Computed values

Q: What does harmonic transition-state theory on rev-vdW-DF2 give for the reaction Ru(C2H5)Cp(CO)2* → Ru(C2H5)(CO)2* + (Cp)* on Ru(10-15) precovered with 8.9 O per nm² (1.69 nm² surface supercell) (remark: this method missed its lab check on clean surfaces' barriers; the layer has a lower arrangement that the search missed; the layer rearranges into a higher form than its reference, and a lower one may exist; the search may have missed a lower arrangement of the layer; DFT didn't follow the whole path; may be too fast, as any rise to the separated fragments isn't counted)?
A: The log₁₀ of the reaction probability per gas-surface collision at 300 °C, without blocking by the layer is -4.8.

Task: estimate the DFT-r2SCAN result for a Ga atom (bonded to 4 O; 3.79 Å from the defect) at an O vacancy (charge +2; the missing O was bonded to 2 Ga; nearest metals Ga at 1.6 Å, Ga at 2.7 Å, Zn at 2.8 Å, Ga at 3.1 Å and In at 3.5 Å) in amorphous In-Ga-Zn oxide (In:Ga:Zn = 1:3:2) (remark: such values missed their lab check; a learned potential made the glass; includes a lasting rearrangement of the glass).
Answer: ⁷¹Ga NMR quadrupolar coupling parameter C_Q 9.2 MHz and ηQ 0.74

Task: estimate the harmonic transition-state theory on rev-vdW-DF2 result for the reaction Al(CH3)3* → Al(CH3)2* + CH3* on Al/Sc-terminated Al3Sc(111) precovered with 8.6 CH3 per nm² (1.16 nm² surface supercell) (remark: this method missed its lab check on clean surfaces' barriers; the barrier may be too high, as the path starts above the reactants' lowest state).
Answer: log10 of the forward rate constant in s⁻¹ at 200 °C -10.4, log10 of the forward rate constant in s⁻¹ at 300 °C -6.7, log10 of the forward rate constant in s⁻¹ at 400 °C -4.1, log10 kb (s⁻¹ per site, unit coverages) at 300 °C 5.2 and log₁₀ of the reaction probability per gas-surface collision at 300 °C, without blocking by the layer -18.8

Task: estimate the r²SCAN+rVV10 result for (Sr, Hf) co-substituted perovskite BaTiO3 (2 Sr on Ba sites and 2 Hf on Ti sites per 8 formula units) (one special quasirandom structure, stress-free, monoclinic Cm) (remark: not checked against measurements).
Answer: ⟨Sr–X⟩ bond length 2.795 Å, shortest bond distance involving strontium 2.674 Å, Sr-site ECoN 11.4, largest deviation of Sr from its ideal lattice site 0.18 Å, ⟨Ba–X⟩ bond length 2.858 Å and shortest bond distance involving barium 2.772 Å

Q: What does HSE06-D3(BJ)//r²SCAN+rVV10 give for the reaction Sr* + F* + Ga(NMe2)3(g) → Sr(NMe2)* + GaF(NMe2)2(g) at a top Sr atom (originally bonded to 7 F) on SrF2(111) (1.29 nm² cell) (remark: not checked against measurements)?
A: The reaction energy of ligand uptake is 1.41 eV.

Task: estimate the r²SCAN on r²SCAN+rVV10 geometries result for an N atom (in a molecule with no bond to the surface; bonded to 2 H and C; accepting an H bond from O, donating 2 H bonds to O) of intact adsorbed (3-aminopropyl)triethoxysilane on α-cristobalite SiO2(101) surface with 2.4 OSi(CH3)3 and 2.4 OH groups per nm² (0.61 nm⁻² coverage) (remark: one of several forms of this termination).
Answer: Bader charge on N in the ground state -1.21 e, Q_Bader of N (final state, incl. core-hole charge) -1.23 e and ΔN_Bader of the adsorbate (core-hole state minus ground state, overestimates charge transfer) 0.15

Q: What does r²SCAN+rVV10 give for the etch step (*Si)2(*SiH)Si(OH) + HF(g) + HF(g) → (*Si)2SiF(OH) + *SiH2 + HF(g) (HF breaking the Si-Si dimer bond, with a second HF as the proton's relay) on Si(100)-(2×1), with one OH and one H on each dimer, and every OH on the same side of the row (1.18 nm² cell) (remark: the surface is metastable, as it has a lower form)?
A: The zero-point correction to the activation barrier from the adsorbed state is -0.18 eV, the zero-point energy correction to the transition-state energy, relative to the separated reactants is -0.01 eV, the zero-point correction to the co-adsorption energy of both molecules before reaction is 0.18 eV and the zero-point energy correction to the reaction energy, from separated reactants to separated products is 0.03 eV.

Task: estimate the rev-vdW-DF2 result for an ordered monolayer of the sulfonic acid C6H6O3S (R-SO3H → RSO3* + ½ H2, R = phenyl) on bare Ir(111) (3.93 molecules per nm², 2 per cell) (remark: this kind of calculation missed its lab check; such tilts were far too large).
Answer: mean θ_tilt (tail axis to surface normal) 1 deg

Task: estimate the harmonic transition-state theory on optB88-vdW//rev-vdW-DF2 result for the reaction Mo(CH2CHCH2)3(CH2CHCH)* → Mo(CH2CHCH2)3* + CH2CHCH* on Mo(110) precovered with 9.1 O per nm² (1.75 nm² cell) (remark: the same calculation in rev-vdW-DF2 missed its lab check on clean surfaces' barriers).
Answer: log10 of the forward rate constant in s⁻¹ at 200 °C 8.7, log10 of the forward rate constant in s⁻¹ at 300 °C 9.6, log10 of the forward rate constant in s⁻¹ at 400 °C 10.3 and log10 kb (s⁻¹ per site, unit coverages) at 300 °C 2.7

Task: estimate the PBEsol ΔSCF on HSE06 geometries result for an O atom (bonded to 2 Al at 1.80 to 1.88 Å, 1 Ga at 1.86 Å and 1 Zn at 1.99 Å; 4.6 Å from the defect's centre; 0.1 Å into the amorphous Al2O3 from the interface) at an O vacancy (charge +2; 0.2 Å into the amorphous InGa3Zn2O8 from the interface) in a stack of amorphous InGa3Zn2O8 capped with amorphous Al2O3 (remark: atoms' shifts narrowly missed their lab check; one small model of the interface; includes a wider rearrangement of the stack).
Answer: O 1s BE shift (reference: mean peak position inside the amorphous Al2O3, defect absent) 0.79 eV, O 1s binding energy shift due to initial-state effects, relative to the line averaged over the interior of the amorphous Al2O3 before the defect is introduced 1.19 eV and final-state term in ΔEB(O 1s), taking the interior mean of the defect-free amorphous Al2O3 as zero -0.40 eV

Q: What does HSE06 (relaxed in HSE06) give for one Cl atom replacing one O atom in a-InGaZnO4 at a reduced density of 5.24 g/cm³ (remark: a learned potential made the glass; not checked against measurements; only 4 of 8 sites gave a value; a lower hop is often missed; one hop doesn't show how mobile it is; the sites that gave a value needn't be typical)?
A: The standard deviation over sites of the lowest single-hop barrier for Cl migration, charge +1 is 0.93 eV.

Q: What does PW6B95-D3(BJ)//ωB97X-D3(BJ) give for the gas-phase proton-transfer reaction Al(CH3O)(CH3)Cl + CH3OH → Al(CH3O)2Cl + CH4 (remark: the same calculation in ωB97M-V missed its lab check on activation energies)?
A: The 298 K activation enthalpy for the singlet channel measured from the separated-reactant asymptote is -12.1 kJ mol⁻¹.

Q: What does HSE06 on r²SCAN geometries give for an O atom (bonded to 3 In and 1 Ga; 3.22 Å from the defect) at an O vacancy (charge 0; the missing O was bonded to 3 In and 1 Zn; nearest metals In at 1.8 Å, Zn at 2.1 Å, In at 2.3 Å, In at 2.3 Å and Ga at 3.3 Å) in amorphous In-Ga-Zn oxide (In:Ga:Zn = 2:1:1) (remark: such values missed their lab check; a learned potential made the glass)?
A: The ¹⁷O quadrupolar coupling constant C_Q is -1.66 MHz.

Q: What does DFT-HSE06 give for a Co_Al center in wurtzite AlN (N↑ − N↓ equivalent to 4 μB at q = 0 and 3 μB at q = -1)?
A: The ε(0/−) − Ev is 2.10 eV and the Ec − ε(0/−) is 3.49 eV.

Task: estimate the DFT-r2SCAN result for GaSb [F-43m] (in shear on (110) along [1-10], other stresses relaxed).
Answer: strain along the plane normal under 21% shear -2.2 %, strain along the plane normal under 24.5% shear -3.1 %, strain along the plane normal under 28% shear -4.1 %, strain along the plane normal under 31.5% shear -5.4 %, strain along the plane normal under 35% shear -6.8 % and strain along the plane normal under 38.5% shear -8.2 %

Task: estimate the harmonic transition-state theory on optB88-vdW//rev-vdW-DF2 result for O2_ads → 2 O_ads on WSi2(112) (tetragonal, Si-terminated, O precoverage 12.9 nm⁻²) (1.24 nm² surface supercell) (remark: the same calculation in rev-vdW-DF2 missed its lab check on clean surfaces' barriers; the surface itself rearranges; the layer rearranges into a higher form than its reference, and a lower one may exist; may include a further rebuilding of the surface).
Answer: log10 kb (s⁻¹ per site, unit coverages) at 300 °C -28.7